{"formula": "a-SiO2 slab with 4.1 surface OH per nm²", "case": "reaction O-H* + MoO2Cl2 → O-MoO2Cl* + HCl at a full inhibitor layer of (3-aminopropyl)triethoxysilane (bound by APTES + H* → SiC7H18NO2* + C2H6O; 1.4 per nm²), lateral cell area 1.45 nm², under 10 Pa of gas", "xc": "transition-state theory on ωB97M-V//r2SCAN+rVV10", "remark": "not checked against measurements; an unconfirmed saddle; one patch of a glass that a learned potential made; the separated products may be too high; the slab has a lower form; with estimated vibrations", "base-10 logarithm of the per-site net rate in s⁻¹ at 250 °C, assuming no competing reactions": -1.9, "base-10 logarithm of the per-site net rate in s⁻¹ at 400 °C, assuming no competing reactions": -1.8, "base-10 logarithm of the per-site net rate in s⁻¹ at 550 °C, assuming no competing reactions": -1.7}